(101) surface of α-cristobalite SiO2 with 4.9 NH2 groups per nm², band of the scissor of CH2 bonded to C and N (mixed with the antisymmetric deformation of CH3 bonded to N; antisymmetric deformation of CH3 bonded to C; 2 modes per cell) at the reacting site after the step N-H* + Hf(NEtMe)4 → N-Hf(NEtMe)3* + HNEtMe, cell area 1.6 nm²; r2SCAN+rVV10 (remark: such values missed their lab check in r2SCAN+rVV10; one of several forms of this termination; the product may have lower forms); intensity-weighted band center in the harmonic approximation: 1495 1/cm; harmonic band position after H → D exchange: 1089 1/cm
H–Si(100)(2×1) with one Si–H bond per dimer atom, band of the umbrella of CH3 bonded to O (mixed with the antisymmetric deformation of CH3 bonded to O; 3 modes per cell) at the reacting site after the step Si-H* + Si(nPr)(OMe)3 → Si-Si(nPr)(OMe)2* + MeOH, cell area 1.2 nm²; DFT (PBEsol) (remark: the product may have lower forms); intensity-weighted band center in the harmonic approximation: 1395 1/cm
beta-Si3N4 in P63/m, Hf on Si's site next to Mg on Si's site, charge 0, C1 symmetry, local vibrational mode: the highest of 4, mostly of atoms other than the defect's Mg; RPBE at r2SCAN's lattice; harmonic vibrational wavenumber: 1196 1/cm